RPBE gives trigonal Si₂GeSn in P3m1, no. 156 a calculated bandgap of 0.00 eV.